DFT results

Cu3Mn surface alloy on Cu(100), confined to the top layer was studied in r²SCAN+rVV10 (remark: the added element's arrangement is assumed), where its workfunction equals 4.37 eV.
Within RPBE, Ru3Zr surface alloy on Ru(0001), confined to the top layer (remark: the added element's arrangement is assumed) is found to have a workfunction of 4.13 eV.